Simulation summary

r²SCAN gives neutral antisite Ca on the Mg sublattice (Ca_Mg) in CaMg2Zn9 (C2/m, monoclinic) (36 atoms/cell) a mean outward displacement of first-shell atoms from the defect site of 0.031 angstrom and a largest displacement of a host atom of 0.053 angstrom. GGA-PBEsol predicts that a neutral Ca-site vacancy (V_Ca) (site 1 of 2) in Ca8AuBi5 (I-4, tetragonal) (28 atoms/cell) has a mean outward displacement of first-shell atoms from the defect site of 0.027 angstrom and a largest displacement of a host atom of 0.974 angstrom. r²SCAN predicts that a neutral La-site vacancy (V_La) (site 4 of 5) in La12AgAl3 (P4/mmm, tetragonal) (32 atoms/cell) (remark: doubtful: the cell's symmetry or starting geometry may have kept it from a lower structure) has a mean outward displacement of first-shell atoms from the defect site of -0.092 angstrom and a largest displacement of a host atom of 0.651 angstrom. r²SCAN predicts that a neutral Co-site vacancy (V_Co) (next to 4 Ga and 4 Mn) in MnCo3Ga2 (P-3m1, trigonal) (36 atoms/cell) (remark: doubtful) has a mean outward displacement of first-shell atoms from the defect site of -0.076 angstrom and a largest displacement of a host atom of 0.136 angstrom. r²SCAN gives neutral antisite Sc on the Ti sublattice (Sc_Ti) (site 1 of 2) in ScTi3 (Pmmn, orthorhombic) (32 atoms/cell) a mean outward displacement of first-shell atoms from the defect site of 0.047 angstrom and a largest displacement of a host atom of 0.070 angstrom. r²SCAN predicts that a neutral Ta-on-Zr antisite (6-fold site) in Zr5TaSb2 (C2/c) (32-atom cell) has a mean outward displacement of first-shell atoms from the defect site of -0.042 angstrom and a largest displacement of a host atom of 0.053 angstrom. r²SCAN gives a neutral Fe-site vacancy (V_Fe) in Mn2FeSi (I4/mmm, tetragonal) (32 atoms/cell) (remark: doubtful: the cells may differ in a second way, such as a distortion that only some of them made, so their differences needn't come from the stated change) a mean outward displacement of first-shell atoms from the defect site of -0.206 angstrom and a largest displacement of a host atom of 0.296 angstrom. r²SCAN predicts that a neutral C vacancy (site 4 of 8) in Ta4MoSi3C8 (P3m1) (48-atom cell) has a mean outward displacement of first-shell atoms from the defect site of -0.131 angstrom and a largest displacement of a host atom of 0.152 angstrom. r²SCAN gives a neutral As-site vacancy (V_As) (next to 3 Os and 6 Zr) in ZrOsAs (P31m, trigonal) (27 atoms/cell) a mean outward displacement of first-shell atoms from the defect site of -0.160 angstrom and a largest displacement of a host atom of 0.289 angstrom. r²SCAN+rVV10 predicts that a neutral Te-site vacancy (V_Te) (next to 3 Mo) in WMo3Se4Te4 (Pmm2, orthorhombic) (24 atoms/cell) has a mean outward displacement of first-shell atoms from the defect site of -0.075 angstrom and a largest displacement of a host atom of 0.106 angstrom. GGA-PBEsol gives neutral antisite Sb on the As sublattice (Sb_As) (site 2 of 2) in InAl4As2Sb3 (Cm, monoclinic) (30 atoms/cell) a mean outward displacement of first-shell atoms from the defect site of 0.148 angstrom and a largest displacement of a host atom of 0.154 angstrom. r²SCAN gives a neutral Rh vacancy (next to 6 Ga, 6 Rh and 2 Sc) in ScRh4Ga3 (Pmmm) (32-atom cell) a mean outward displacement of first-shell atoms from the defect site of -0.029 angstrom and a largest displacement of a host atom of 0.122 angstrom. r²SCAN gives a neutral As-site vacancy (V_As) (site 2 of 2) in Sc4As3Se (Cmmm, orthorhombic) (32 atoms/cell) a mean outward displacement of first-shell atoms from the defect site of 0.078 angstrom and a largest displacement of a host atom of 0.085 angstrom. r²SCAN predicts that a neutral Rh-site vacancy (V_Rh) (site 4 of 4) in Ru2Rh9Pt (P4/mmm, tetragonal) (48 atoms/cell) has a mean outward displacement of first-shell atoms from the defect site of -0.033 angstrom and a largest displacement of a host atom of 0.059 angstrom. r²SCAN gives a neutral Ni-site vacancy (V_Ni) (site 2 of 5) in NbNi14Zn (P4/mmm, tetragonal) (32 atoms/cell) a mean outward displacement of first-shell atoms from the defect site of -0.024 angstrom and a largest displacement of a host atom of 0.050 angstrom. r²SCAN predicts that a neutral Bi vacancy in Ti3Bi (C2) (32-atom cell) has a mean outward displacement of first-shell atoms from the defect site of -0.427 angstrom and a largest displacement of a host atom of 1.354 angstrom. r²SCAN predicts that neutral antisite Al on the Y sublattice (Al_Y) in YSc2Al3N6 (P-3m1, trigonal) (48 atoms/cell) has a mean outward displacement of first-shell atoms from the defect site of -0.120 angstrom and a largest displacement of a host atom of 0.121 angstrom. r²SCAN gives neutral antisite Ga on the Mn sublattice (Ga_Mn) in Mg2MnGaN4 (Pmn21, orthorhombic) (32 atoms/cell) a mean outward displacement of first-shell atoms from the defect site of 0.142 angstrom and a largest displacement of a host atom of 0.158 angstrom. r²SCAN gives a neutral Cu-site vacancy (V_Cu) in KCu2BiCl6 (P-1, triclinic) (30 atoms/cell) a mean outward displacement of first-shell atoms from the defect site of -0.020 angstrom and a largest displacement of a host atom of 0.761 angstrom. r²SCAN predicts that a neutral Se-site vacancy (V_Se) in RbPt2Se3 (R-3m, rhombohedral) (24 atoms/cell) has a mean outward displacement of first-shell atoms from the defect site of -0.152 angstrom and a largest displacement of a host atom of 0.474 angstrom. r²SCAN predicts that a neutral C-site vacancy (V_C) (next to 1 Ge and 3 Sn) in SnGe3C2 (P3m1, trigonal) (24 atoms/cell) has a mean outward displacement of first-shell atoms from the defect site of -0.282 angstrom and a largest displacement of a host atom of 1.074 angstrom. r²SCAN gives a neutral C vacancy (site 3 of 4) in Ta7VC8 (P-1) (32-atom cell) a mean outward displacement of first-shell atoms from the defect site of 0.054 angstrom and a largest displacement of a host atom of 0.136 angstrom. r²SCAN predicts that neutral antisite Ru on the P sublattice (Ru_P) in YbRu2P2 (I4/mmm, tetragonal) (25 atoms/cell) has a mean outward displacement of first-shell atoms from the defect site of 0.055 angstrom and a largest displacement of a host atom of 0.067 angstrom. r²SCAN gives neutral antisite Sb on the In sublattice (Sb_In) in Ni6In2BiSb (P-6m2, hexagonal) (30 atoms/cell) a mean outward displacement of first-shell atoms from the defect site of -0.069 angstrom and a largest displacement of a host atom of 0.110 angstrom.